Computed values

We ran r²SCAN on TaW2 [Fmmm, No. 69] and found that its V_zz(Ta) is 8.70 ×10²¹ V/m², its asymmetry parameter η of the Ta EFG tensor is 0.14, its magnitude of the Ta quadrupole coupling constant is 667 MHz, its position of the highest-frequency peak in the tantalum NQR spectrum is 143 MHz, its V_zz(W) is 2.45 ×10²¹ V/m² and its asymmetry parameter η of the W EFG tensor is 0.99.
We ran r²SCAN on Fe2Ni5Rh4 [C2/m] and found that its μ_0M is 1.17 T and its spin polarization P at the Fermi energy is -57 %.
We ran r²SCAN on Cs2K2B10O17 [C2/c] and found that its d_NN(B–O) is 1.35 Å, its d_NN(K–O) is 2.60 Å and its d_NN(Cs–O) is 2.97 Å.
When Ba2AlTe4 [P2_1/m, No. 11] is calculated with r²SCAN+rVV10, the volume is 36 Å^3/atom.
When ordered Mg0.25Cd0.75Te [I-42m, No. 121] is calculated with r²SCAN+rVV10, the electron band mass is 0.14 m0.
We ran r²SCAN+rVV10 on Cs3Ru2Cl9 [P6_3/mmc, No. 194] and found that its hole effective mass in the ab plane is 12 m0 and its hole effective mass along [001] is 12 m0.
We ran r²SCAN+rVV10 on C24H16Cd2N18 [P-1, No. 2] and found that its K/G is 2.29, its compressional wave velocity is 3.18 km s⁻¹, its transverse acoustic velocity is 1.67 km s⁻¹, its average speed of sound is 1.87 km s⁻¹, its Debye temperature is 254 K and its theoretical minimum κ_L is 0.76 W/(m·K).
When Sc2Pd2In [P4/mbm, No. 127] is calculated with r²SCAN, the L* value is 78, the CIELAB a* is 0.00, the b* coordinate in CIELAB colour space is 4 and the CIELAB chroma is 4.